First-principles data

Calculations on a bismuth antisite on the tellurium site in Bi$_3$LaTe$_6$ [P2$_1$/m] (site 2e at 0.12 0.25 0.48, in the growth that favours it most) with r2SCAN+rVV10 with HSE06 band edges yield a ΔH$_f$ (E$_F$ = E$_{VBM}$ + E$_g$/2) of 0.41 eV.
With r2SCAN+rVV10, we obtain for CH$_3$NH$_3$AsO$_2$·H$_2$O(1 0 0) surface [P2$_1$] (terminated by a half layer of H, with a half layer of H, C (out of CN), N (out of CN), a half layer of H, a half layer of H and O beneath) a half the trace of the surface stress tensor (tensile positive) of 0.0 N/m.
With r2SCAN+rVV10, we obtain for the (10-1) surface of BaSe2 [C2/c] (ending in Se over Ba) an outward shift δz of outer Se atoms with respect to mid-slab of 0.06 Å.
With PBE0, we obtain for a zinc antisite on the gallium site next to the indium vacancy in ZnGaInO$_4$ [P2/m] (an ordered alloy) (remark: Zn_Ga–v_In(-4) can rearrange into a lower defect; Zn_Ga–v_In(-4) may not be converged; Zn_Ga–v_In can rearrange into a lower defect) a pair binding energy for Zn$_{Ga}^{1-}$ + V$_{In}^{3-}$ → (Zn$_{Ga}$-V$_{In}$)$^{4-}$ (> 0 is attractive) of -0.96 eV.
With DFT (r2SCAN), we obtain for Pt$_2$Mo(0 1 1) surface [Immm] (Pt-terminated, with Mo beneath) a half the trace of the surface stress tensor (tensile positive) of 3.8 N/m.
With DFT (r2SCAN), we obtain for Be on C's site next to interstitial C in C [Fd-3m] (remark: Be_C–C_i(+2) has rearranged away from the named sites) a metastable trap level E$_t$ − E$_v$ (1+/2+) of 2.20 eV.
With r2SCAN with HSE06 band edges, we obtain for oxygen-site chlorine in kotoite-type Mg$_3$B$_2$O$_6$ (site 8h at 0.2 0.7 0.36) an emission bandwidth at 300 K for hole capture by a center of charge -1 of 1.14 eV.
Calculations on a random alloy of CoSn0.5Zr1.5 [I4/mcm] with DFT (r2SCAN) yield a mixing energy of -136.8 meV atom⁻¹, a symmetric Margules parameter W of -1.094 eV per shared site, a theoretical density of 7.74 g/cm3 and a relative volume deviation from Vegard's law of -1.3 %.